Cd2Ge3O8 (C2/m, no. 12) was studied in TASK, where its mean electron effective mass equals 0.30 electron masses.
Within r2SCAN meta-GGA, LaSiNbO6 (P-31c, no. 163) is found to have an elastic constant C33 of 200.9 GPa, an elastic constant C44 of 58.80 GPa, a Poisson's ratio (Hill average) of 0.329, a longitudinal speed of sound in a polycrystal of 6.928 km/s, a transverse speed of sound in a polycrystal of 3.501 km/s and an elastic Debye temperature of 502.1 K.
Within r2SCAN meta-GGA, CaPb2S3 (P-3m1, no. 164) is found to have a bulk modulus of 59 GPa.
In2SiSTe2 (I4mm, no. 107) was studied in DFT (PBEsol), where its volume equals 27.3 Å³ per atom.
Within r2SCAN meta-GGA, YScAlIn3Te6 (P1, no. 1) is found to have a hole mass (harmonic mean over directions) of 0.553 m_e and an energy relative to the C2 order with 40% unlike pairs of 5.947 meV/atom.
Within rVV10, C26H26I2N2S3 (P-1, no. 2) (remark: doubtful) is found to have a hole mass (harmonic mean over directions) of 4.202 m_e.
CaFeOS (Cmc21) was studied in DFT (PBEsol), where its formation energy equals -1.67 eV per atom.
Within DFT (PBEsol), face-centered cubic Ti is found to have a lattice constant a of 4.052 Å, a density of 4.780 g/cm³ and a mean distance to the nearest neighbour of 2.865 Å. In experiments on Ti (fcc, Fm-3m), a = 4.02 Å (film, nanostructure, nanocrystalline, initial growth stage, ion-beam sputtered). In experiments on Ti (α, hcp, P63/mmc), the density is 4.51 g/cm³ (293 K).